Crystal, Space group, Theory, Result
La₂Au₆Al, "P3̄m1, #164", PBEsol, mean atomic volume 20.9 Å3/atom
Pt₅CuAl₄, "P4/mmm, #123", PBEsol, DOS near EF (about ±0.2 eV) 0.275 states/eV per atom